- Na₅H₄Cl in Immm: GGA-PBEsol formation energy -0.5 eV per atom
- hexagonal YSi₂: SevenNet-0 (machine-learned potential) lowest optical phonon at the zone centre (negative if imaginary) -51.73 cm⁻¹
- Sc₄Ga₂CN in P-3m1: AM05 density of states within about 0.2 eV of the Fermi level 0.489 states/eV per atom
- Pb4Zr3O10 in I4/mmm: HISS electron effective mass 0.42 electron masses